DFT results

Compound; Symmetry; System; Method; Remark; Result
HfGeTi2O8; Pmm2; sheared by +2.25% between the [010] and [001] axes; PBE+D3(BJ); -; "mh* (harmonic average over directions) 2.344 m₀; strain-induced change in total energy 0.369 meV per atom; shear stress component 0.441 GPa"
ordered Sn0.25Ge0.25Si0.5O2; P3; pressurized to 4 GPa; r2SCAN+D3(BJ); doubtful; mh* (harmonic average over directions) 1.551 m₀
Y3In2N5; R-3m; -; PBE; -; "mh* (harmonic average over directions) 0.603 m₀; polycrystalline shear modulus in the Voigt-Reuss-Hill approximation 81.73 GPa; Hill-averaged Young's modulus 209.0 GPa; c11 303.1 GPa; c12 97.92 GPa"
ordered Hf0.25Zr0.25Ti0.5O2; P2; +0.5% uniaxial strain parallel to [010]; PBEsol; -; "mh* (harmonic average over directions) 1.570 m₀; strain-induced change in total energy 0.089 meV per atom; stress along the uniaxial loading direction (positive for tension) 0.701 GPa"
PbCd6HgSe8; Pm; under biaxial strain of +0.5% in the (001) plane; PBEsol; doubtful: the gap is so narrow that the bands may be inverted; mh* (harmonic average over directions) 0.772 m₀
calcium titanate (CaTiO3); Pm-3m; in the unit cell of PbTiO3; PBEsol+U; doubtful; mh* (harmonic average over directions) 1.176 m₀
spinel tin nitride; -; -; PBEsol; doubtful; mh* (harmonic average over directions) 0.795 m₀
ordered CdW0.5Mo0.5O4; P2; -2.4% uniaxial strain parallel to [001]; PBEsol; -; "mh* (harmonic average over directions) 0.992 m₀; strain-induced change in total energy 3.584 meV per atom; stress along the uniaxial loading direction (positive for tension) -3.506 GPa"